When the reaction O-[C4H12NSi]* + Hf(OtBu)4 → O-Hf(OtBu)3* + [C4H12NSi]OtBu (Hf(OtBu)4 = tetrakis(tert-butoxo)hafnium) at a full inhibitor layer of bis(dimethylamino)dimethylsilane (bound by SiMe2(NMe2)2 + H* → SiC4H12N* + C2H7N; 1.7 per nm²) on OH-terminated amorphous HfO2 (6.7 OH nm⁻²) (1.19 nm² surface unit cell) is calculated with HSE06-D3(BJ)//r2SCAN+rVV10 (remark: not checked against measurements; crowded by its periodic images; from a constrained structure, not a true saddle; one patch of a glass that a learned potential made), the activation barrier (from the adsorbed state) is 2.67 eV. When the reaction AsH2* → AsH* + H* (decomposition of an adsorbed fragment; the group's H moves to a surface Ge atom that is three or more bonds from its site, and its As atom bonds to a surface Ge atom that is two bonds from its site) at the two atoms of one dimer (Ge-AsH2 and Ge-H) on otherwise clean Si(001)-2×1, with its top layer of Ge (2.36 nm² cell) is calculated with HSE06-D3(BJ)//r2SCAN+rVV10 (remark: r2SCAN+rVV10 missed its lab check on barriers; a lower path may exist; other bonds change too; the saddle covers only part of the step), the activation barrier is 2.18 eV. We ran HSE06-D3(BJ)//r2SCAN+rVV10 on the etch step (*Si)2(*SiF)Si• + CH3Cl(g) → (*Si)2(*SiF)SiCl + CH3(g) (the dangling bond taking Cl from CH3Cl) on F-terminated Si(100)-(2×1) (one F per dimer atom) (1.18 nm² supercell) (remark: this method missed its lab check on barriers; semilocal DFT tends to lower or remove radicals' barriers) and found that its activation barrier (from the adsorbed state) is 0.45 eV, its transition-state energy (relative to the separated reactants) is 0.07 eV, its reverse barrier (from the adsorbed products) is 0.57 eV and its overall barrier (largest rise from any state to a later one, desorption included) is 0.45 eV. When the etch step (*O)2SiCl2 + HF(g) → (*O)SiCl2F + *OH (HF breaking the Si-O back bond; once the site has reacted with 1 HCl) on low-cristobalite SiO2(101) carrying 4.9 single silanol (≡Si–OH) sites per nm² (1.63 nm² supercell) is calculated with r2SCAN+rVV10 (remark: this method missed its lab check on barriers), the activation barrier (from the adsorbed state) is 1.64 eV, the transition-state energy (relative to the separated reactants) is 1.00 eV and the reverse barrier is 1.05 eV.